Calculations on Ge on Al's site next to a vacancy of Al in α-Al2O3 (space group R-3c) (charge -1, spin 1/2, about C1 symmetry, nucleus: Al with 6 O at 1.83 to 1.96 Å, 1.87 Å from the atom with the most spin) with PBEsol on HSE06 geometries yield a quadrupole coupling eQVzz/h of ²⁷Al of -1.89 MHz and a net spin on the atom (in its Voronoi cell) of -0.004 electrons.